DFT results

InMe3 adsorbed on fluorinated monoclinic ZrO2(001), with 7.5 bridging F per nm², molecular adsorbate, areal density 0.93 nm⁻²
functional: r2SCAN+rVV10
remark: not checked against measurements
E<sub>slab</sub>+ads − E<sub>slab</sub> − E<sub>ads</sub>,free: -1.12 eV

adsorbed Ir(CH<sub>2</sub>CHCH<sub>2</sub>)(CO)<sub>3</sub> on Ir(111) with preadsorbed CH<sub>2</sub>CHCH<sub>2</sub> at 3.1 per nm², in-plane cell area 1.61 nm²
functional: r2SCAN+rVV10//rev-vdW-DF2
remark: the same calculation in rev-vdW-DF2 missed its lab check on clean surfaces; a bond is so stretched that an adsorbate may be little more than its pieces; a ligand is bound by another atom than usual
chemisorption or physisorption energy (negative if bound): -3.74 eV

SiMe3Cl adsorbed on β-Si3N4(10-10) with 4.5 NH2 and 4.5 NH per nm², molecular adsorbate, areal density 0.76 nm⁻²
functional: rev-vdW-DF2//r2SCAN+rVV10
remark: not checked against measurements
E<sub>slab</sub>+ads − E<sub>slab</sub> − E<sub>ads</sub>,free: -0.57 eV

EtCOOH adsorbed on Si(111), with one H on each top Si atom, molecular adsorbate, areal density 0.87 nm⁻²
functional: RPBE-D3//r2SCAN+rVV10
remark: not checked against measurements
E<sub>slab</sub>+ads − E<sub>slab</sub> − E<sub>ads</sub>,free: -0.25 eV

RuO<sub>4</sub>/In<sub>0.5</sub>Ga<sub>0.5</sub>As(110) adsorption system with a bare substrate, molecular adsorbate, areal density 0.69 nm⁻²
functional: RPBE-D3//r2SCAN+rVV10
remark: the same calculation in r2SCAN+rVV10 missed its lab check; the alloy is an ordered stand-in; a bond of the surface opens
E<sub>slab</sub>+ads − E<sub>slab</sub> − E<sub>ads</sub>,free: -1.76 eV

C5H5N/bare InAs(110), molecular adsorbate, areal density 0.64 nm⁻²
functional: rev-vdW-DF2//r2SCAN+rVV10
remark: the same calculation in r2SCAN+rVV10 missed its lab check
E<sub>slab</sub>+ads − E<sub>slab</sub> − E<sub>ads</sub>,free: -1.05 eV

O2 adsorbed on GaN(10-10), with one NH2 on each top Ga and one H on each top N, coverage 1.01 per nm², intact
functional: rev-vdW-DF2//r2SCAN+rVV10
remark: not checked against measurements
E<sub>slab</sub>+ads − E<sub>slab</sub> − E<sub>ads</sub>,free: -0.12 eV

Cl2 adsorbed on Ge(100)-(2×1), with one OH and one H on each dimer, and every OH on the same side of the row, coverage 0.78 per nm², intact
functional: HSE06-D3//r2SCAN+rVV10
remark: not checked against measurements; at best metastable, as a reacted form is lower in r2SCAN+rVV10
E<sub>slab</sub>+ads − E<sub>slab</sub> − E<sub>ads</sub>,free: -0.37 eV

N(CH<sub>3</sub>)<sub>2</sub>-precovered (3.4 nm⁻²) Al/Sc-terminated Al<sub>3</sub>Sc(111) with AlH<sub>3</sub>(N(CH<sub>3</sub>)<sub>3</sub>) adsorbed, in-plane cell area 1.16 nm²
functional: rev-vdW-DF2
remark: this method missed its lab check on clean surfaces; the layer rearranges into a higher form than its reference, and a lower one may exist; an adsorbed state may be short-lived
chemisorption or physisorption energy (negative if bound): -0.52 eV

H<sub>2</sub>O<sub>2</sub> adsorbed on the (111) surface of Rh precovered with 2.5 Me-amd per nm², 1.57 nm² cell, Me-amd: N,N'-dimethylacetamidinate
functional: RPBE//rev-vdW-DF2
remark: the same calculation in rev-vdW-DF2 missed its lab check on clean surfaces
chemisorption or physisorption energy (negative if bound): -0.16 eV

NbCl<sub>5</sub> adsorbed on a bare CoSi<sub>2</sub>(111) slab with a Si-Co-Si surface trilayer, molecular adsorbate, areal density 0.91 nm⁻²
functional: rev-vdW-DF2
remark: not checked against measurements; partly dissociated, with a bond stretched by over 18%; at best metastable, as a reacted form is lower in r2SCAN+rVV10
E<sub>slab</sub>+ads − E<sub>slab</sub> − E<sub>ads</sub>,free: -1.59 eV

Si<sub>2</sub>Cl<sub>6</sub> on Si-terminated IrSi(011) (cell axes b < a < c) pre-covered with 10.2 P/nm², in-plane cell area 1.57 nm²
functional: RPBE//rev-vdW-DF2
remark: the same calculation in rev-vdW-DF2 missed its lab check on clean surfaces
chemisorption or physisorption energy (negative if bound): 0.58 eV
E<sub>ads</sub> − E<sub>ads</sub>(clean surface), positive if weaker: 0.17 eV

Si2H6 adsorbed on Si-terminated MnP-type RhSi(011) (axes b < a < c) precovered with 4.4 CH2CHCH2 per nm², in-plane cell area 1.58 nm²
functional: r2SCAN+rVV10//rev-vdW-DF2
remark: the same calculation in rev-vdW-DF2 missed its lab check on clean surfaces; an adsorbed state may be short-lived
chemisorption or physisorption energy (negative if bound): -0.37 eV

CH<sub>4</sub> adsorbed on the α-quartz SiO<sub>2</sub>(0001) surface bearing 9.7 F atoms per nm², molecular adsorbate, areal density 0.70 nm⁻²
functional: ωB97M-V//r2SCAN+rVV10
remark: not checked against measurements
E<sub>slab</sub>+ads − E<sub>slab</sub> − E<sub>ads</sub>,free: -0.13 eV

Al(dmap)I2 adsorbed on Al-terminated Ni2Al3(10-11), dmap: 1-dimethylamino-2-propoxide
functional: optB88-vdW//rev-vdW-DF2
remark: the same calculation in rev-vdW-DF2 missed its lab check; some starts fell apart, so it may be short-lived
chemisorption or physisorption energy (negative if bound): -2.18 eV
formation energy relative to Al(s), CH<sub>4</sub>(g), H<sub>2</sub>O(g), NH<sub>3</sub>(g), HI(g) and H<sub>2</sub>(g): -1.73 eV

HF adsorbed on the F-precovered (12.1 nm⁻²), Si-terminated (112) surface of tetragonal WSi<sub>2</sub>, in-plane cell area 1.24 nm²
functional: rev-vdW-DF2
remark: this method missed its lab check on clean surfaces; the surface itself rearranges; an adsorbed state may be short-lived; the layer has a lower arrangement that the search missed; the search may have missed a lower arrangement of the layer; may include a further rebuilding of the surface
chemisorption or physisorption energy (negative if bound): -0.31 eV
E<sub>ads</sub> − E<sub>ads</sub>(clean surface), positive if weaker: -0.05 eV

RuH<sub>2</sub>(PF<sub>3</sub>)<sub>4</sub> adsorbed on H-precovered Ru(0001) with 10.1 H atoms per nm², in-plane cell area 1.59 nm²
functional: rev-vdW-DF2
remark: this method missed its lab check on clean surfaces; an adsorbed state may be short-lived; it may split as it lands; the search may have missed a lower arrangement of the layer
chemisorption or physisorption energy (negative if bound): -0.55 eV

AlCl₃ adsorbed on the Al-terminated Al₃Ti(110) surface pre-covered by 17.9 Ti nm⁻², cell cross-section 1.4 nm^2
functional: rev-vdW-DF2
remark: this method missed its lab check on clean surfaces; the surface itself rearranges; the program warned about an electronic state; an adsorbed state may be short-lived; it may split as it lands
chemisorption or physisorption energy (negative if bound): -3.38 eV
E<sub>ads</sub> − E<sub>ads</sub>(clean surface), positive if weaker: -1.32 eV

H2 adsorbed on Mo(321) precovered with 6.3 I per nm², 1.11 nm² cell
functional: optB88-vdW//rev-vdW-DF2
remark: the same calculation in rev-vdW-DF2 missed its lab check on clean surfaces; an adsorbed state may be short-lived
chemisorption or physisorption energy (negative if bound): -0.07 eV

NiCl<sub>2</sub> adsorbed on a silicon-terminated NiSi<sub>2</sub>(111) slab precovered with 6.1 iodine atoms per nm², in-plane cell area 1.15 nm²
functional: optB88-vdW//rev-vdW-DF2
remark: the same calculation in rev-vdW-DF2 missed its lab check on clean surfaces; a bond is so stretched that an adsorbate may be little more than its pieces
chemisorption or physisorption energy (negative if bound): -2.93 eV

OH adsorbed on bare Re(0001), coverage 0.95 per nm², intact
functional: vdW-DF2
remark: the same calculation in r2SCAN+rVV10 missed its lab check
E<sub>slab</sub>+ads − E<sub>slab</sub> − E<sub>ads</sub>,free: -3.39 eV

Mo(CO)₆ on free-standing monolayer MoS₂ with 1/16 of the top-layer S atoms removed, adsorbed without dissociation, 0.72/nm²
functional: rev-vdW-DF2//r2SCAN+rVV10
remark: not checked against measurements; at best metastable, as a reacted form is lower in r2SCAN+rVV10
E<sub>slab</sub>+ads − E<sub>slab</sub> − E<sub>ads</sub>,free: -0.40 eV

SiH<sub>3</sub>CH<sub>3</sub> adsorbed on the Br-precovered (6.5 nm⁻²), Si-terminated (112) surface of tetragonal MoSi<sub>2</sub>, in-plane cell area 1.24 nm²
functional: RPBE//rev-vdW-DF2
remark: the same calculation in rev-vdW-DF2 missed its lab check on clean surfaces; the surface itself rearranges; the layer has a lower arrangement that the search missed
chemisorption or physisorption energy (negative if bound): 0.31 eV
E<sub>ads</sub> − E<sub>ads</sub>(clean surface), positive if weaker: 0.17 eV

Si<sub>2</sub>Cl<sub>6</sub> on Si-terminated PtSi(011) (cell axes b < a < c) pre-covered with 5.7 Cl/nm², in-plane cell area 1.58 nm²
functional: optB88-vdW//rev-vdW-DF2
remark: the same calculation in rev-vdW-DF2 missed its lab check on clean surfaces; the surface itself rearranges
chemisorption or physisorption energy (negative if bound): -0.49 eV
E<sub>ads</sub> − E<sub>ads</sub>(clean surface), positive if weaker: 0.18 eV

AlI3 adsorbed on Al-terminated γ-TiAl(110) precovered with 17.5 F per nm², 1.37 nm² cell
functional: r2SCAN+rVV10//rev-vdW-DF2
remark: the same calculation in rev-vdW-DF2 missed its lab check on clean surfaces; the surface itself rearranges; the layer rearranges into a higher form than its reference, and a lower one may exist; it may split as it lands; the layer has a lower arrangement that the search missed; the search may have missed a lower arrangement of the layer; may include a further rebuilding of the surface; the slab's lower magnetic state isn't used
chemisorption or physisorption energy (negative if bound): -1.21 eV

Pt(MeCp)Me3 adsorbed on bare hexagonal La2O3(0001), molecular adsorbate, areal density 0.83 nm⁻²
functional: RPBE-D3//r2SCAN+rVV10
remark: not checked against measurements
E<sub>slab</sub>+ads − E<sub>slab</sub> − E<sub>ads</sub>,free: -0.69 eV

CH<sub>4</sub> on the CH<sub>3</sub>-modified NbSi<sub>2</sub>(10-12) slab (silicon termination, initial CH<sub>3</sub> surface density 7.8 per nm²), in-plane cell area 1.53 nm²
functional: rev-vdW-DF2
remark: this method missed its lab check on clean surfaces; the surface itself rearranges; may include a further rebuilding of the surface
chemisorption or physisorption energy (negative if bound): -0.15 eV
E<sub>ads</sub> − E<sub>ads</sub>(clean surface), positive if weaker: -0.01 eV

tBuNH2 adsorbed on bare monoclinic HfO2(-111), molecular adsorbate, areal density 0.76 nm⁻²
functional: r2SCAN+rVV10
E<sub>slab</sub>+ads − E<sub>slab</sub> − E<sub>ads</sub>,free: -1.76 eV

CH<sub>3</sub>CHCH<sub>2</sub>/ScSi(010) (Sc/Si-terminated, axis convention c < a < b)
functional: rev-vdW-DF2
remark: this method missed its lab check
chemisorption or physisorption energy (negative if bound): -0.81 eV
formation energy relative to CH<sub>4</sub>(g) and H<sub>2</sub>(g): 2.02 eV

SiH3(NMe2) adsorbed on bare diamond(100), with symmetric dimers (2×1), molecular adsorbate, areal density 0.99 nm⁻²
functional: RPBE-D3//r2SCAN+rVV10
remark: the same calculation in r2SCAN+rVV10 missed its lab check; at best metastable, as a reacted form is lower in r2SCAN+rVV10
E<sub>slab</sub>+ads − E<sub>slab</sub> − E<sub>ads</sub>,free: -0.40 eV

MoCl<sub>5</sub> on the clean wurtzite ZnO(10-10) surface, molecular adsorbate, areal density 0.75 nm⁻²
functional: RPBE-D3//r2SCAN+rVV10
remark: not checked against measurements; a bond of the surface opens
E<sub>slab</sub>+ads − E<sub>slab</sub> − E<sub>ads</sub>,free: -3.38 eV

adsorbed SiH<sub>2</sub>Cl<sub>2</sub> on a CoSi(100) surface terminated by cobalt and silicon and already carrying 2.6 acetylacetonate ligands per square nanometer, 1.56 nm² cell, acac: acetylacetonate
functional: optB88-vdW//rev-vdW-DF2
remark: the same calculation in rev-vdW-DF2 missed its lab check on clean surfaces; it may split as it lands
chemisorption or physisorption energy (negative if bound): -0.66 eV